DFT results

Pb₄MgSe₃S₂ (Immm, No. 71) | PBEsol | shear modulus (Hill average): 25.26 GPa | Young's modulus (Hill average): 65.99 GPa | highest zone-centre vibration of the computed cell: 211.3 cm⁻¹ | Poisson's ratio (Hill average): 0.306 | longitudinal speed of sound in a polycrystal: 3.485 km/s | transverse speed of sound in a polycrystal: 1.842 km/s
NiMoZrHf (P4mm, No. 99) | MACE-MPA-0 (machine-learned potential) | shear modulus (Hill average): 55.05 GPa | Young's modulus (Hill average): 146.1 GPa | elastic constant C11: 245.8 GPa | elastic constant C12: 104.2 GPa | elastic constant C13: 85.67 GPa | elastic constant C33: 227.0 GPa